Formula, Space group, Case, Functional, Remark, Result
Fr₂NaAgS₂, C2/m, -, TASK, -, hole effective mass (harmonic mean over directions) 1.548 m_e
PtPd4, I4/m, -, hybrid DFT (HSE06), -, calculated band gap 0.00 eV
Pd₂BiO₄, P1̄, "point defect Pt_{Pd} (site 3 of 4), 1 of 8 replaced", DFT (LDA), doubtful: it includes the strain energy of another functional's geometry, energy of substitution 0.06 eV
Sr₃MnNi₂O₉, P3̄m1, -, DFT (PBEsol), doubtful, ΔH_f -1.84 eV/atom
YAgAl(101̄0) surface, P6̄2m, 6.2 Å thick film, WC, doubtful, "near-Fermi-level density of states (DOS, window half-width ≈ 0.2 eV) 0.846 states/eV per atom"
Pt7PdGe3Si5, Pm, -, hybrid DFT (HSE06), -, "near-Fermi-level density of states (DOS, window half-width ≈ 0.4 eV) 0.211 states/eV per atom"
MgTaRh₂(100) surface, I4/mmm, 8.4 Å thick film, HISS, -, calculated band gap 0.00 eV
BaLa3, P4/mmm, -, rMGGAC, -, calculated band gap 0.00 eV
TiAuZn₂(110) surface, F4̄3m, 6.6 Å thick film, BEEF-vdW, doubtful: it includes the strain energy of another functional's geometry, surface energy σ 1.20 J/m^2
NaIBr2, P63/mmc, "(11-20) surface, 6.9 Å film", hybrid DFT (HSE06), -, ionization potential 6.66 eV
Mg₂Rh₃In(101) surface, P4/mmm, 11.9 Å thick film, hybrid DFT (HSE06), doubtful: it includes the strain energy of another functional's geometry, surface energy σ 1.83 J/m^2
K₃NbO₂S₂(110) surface, Fmm2, 17.2 Å thick film, hybrid DFT (HSE06), -, calculated E_g^dir 3.813 eV
Tl₅Br₃I₂, C2/m, "neutral point defect V_{Br} (6-fold site), 30-site supercell, all Δμ = 0 relative to the elemental phases", MACE-MPA-0 (machine-learned potential), -, defect formation energy 1.93 eV
Sc₃ZrO, Pm3̄m, "neutral point defect V_{Sc}, 40-atom simulation cell", DFT (PBEsol), -, "near-Fermi-level density of states (DOS, window half-width ≈ 0.4 eV) 1.259 states/eV per atom"
Y₃Rh₈Ga, Cm, "neutral point defect V_{Y} (next to 3 Ga, 12 Rh and 1 Y), 36-site supercell, all Δμ = 0 relative to the elemental phases", hybrid DFT (HSE06), doubtful: it includes the strain energy of another functional's geometry, defect formation energy 3.07 eV
MgPtAl, Pnma, "neutral point defect V_{Mg}, 24-site supercell, all Δμ = 0 relative to the elemental phases", hybrid DFT (HSE06), doubtful: it includes the strain energy of another functional's geometry, defect formation energy 2.34 eV
SbSeCl, R-3m, "sheet, 5 layers", r2SCAN+D4, -, cleavage energy 0.21 J/m^2
BaCrSn₂F₈, P1̄, -, PBEsol+DMFT, -, long-time d-shell moment in the paramagnet (maximum over sites) 3.884 μB; largest instantaneous d-shell magnetic moment 3.923 μB
discandium carbide, P3̄m1, "point defect Ir_{Sc}, 1 of 18 replaced", r2SCAN+D3(BJ)-ATM+SOC, -, energy of substitution 0.62 eV
Mg₃HfNi₄, P4/mmm, "neutral point defect Hᵢ, 32-site supercell, all Δμ = 0 relative to the elemental phases", DFT (LDA), doubtful: it includes the strain energy of another functional's geometry, defect formation energy -0.61 eV
Ba₂SnBiO₆, Fm3̄m, -, DFT (r2SCAN), -, unit cell dimension a 8.510 Å
CaY2Au2CuIn3, Amm2, "(110) surface, 5.4 Å film", hybrid DFT (HSE06), -, WF 3.50 eV
SrCaSO, I4₁md, -, MACE-MPA-0 (machine-learned potential), -, ΔH_f -2.42 eV/atom
Pd₉AuSn₂, P4/mmm, "neutral point defect V_{Pd} (site 4 of 4), 24-atom simulation cell", DFT (r2SCAN), -, "avg. 1NN radial relaxation around the defect (+ outward, − inward) -0.040 Å; maximum atomic displacement in the host lattice 0.142 Å"